formula; space group; system; theory; result
LaCoGe3; I4mm; +1% biaxial strain in the (001) plane; PET-OMat-S (machine-learned potential); "energy relative to the unstrained cell 2.243 meV/atom; mean in-plane stress, positive in tension 1.792 GPa"
rhombohedral Ag2MoBr6; R-3, rhombohedral; -; PBEsol+DMFT; "largest lasting moment of a d shell in the paramagnet 2.138 μB; largest instantaneous moment of a d shell 2.590 μB"
rhombohedral KCN; R3m, rhombohedral; at 5 GPa; r2SCAN meta-GGA; mean electron mass 0.79 m_e
tetragonal Ag4IrNiAl6; P4mm, tetragonal; -; SevenNet-l3i5 (machine-learned potential); volume 15.5 Å³/atom